First-principles data

cubic PbSe (110) with an α-SrTa2O6 (001) overlayer was studied in r2SCAN+rVV10, where its work of separation W_sep equals 0.569 J m⁻², its shortest film–substrate distance equals 2.61 Å and its potential step due to the interface dipole equals -0.376 eV.

Within r2SCAN+rVV10, Pnma ZrGe(001) on Pnma Ir3Si4(100) is found to have a work of separation W_sep of 2.49 J m⁻², a shortest film–substrate distance of 2.46 Å and a Φ(ZrGe) − Φ(Ir3Si4) of -0.860 eV.

Within r2SCAN+rVV10 with HSE06 band edges, orthorhombic PbBi2S4 (001) covered by rhombohedral PdCoO2 (0001), coincidence cell 2 (remark: this method failed a lab check: a barrier's change between two metals on one substrate) is found to have an n-type barrier height of -0.296 eV and a p-type barrier height of 1.58 eV.

trigonal SiO2 (10-10) with a tetragonal Sr3SiO5 (110) overlayer was studied in r2SCAN+rVV10, where its shortest film–substrate distance equals 1.58 Å.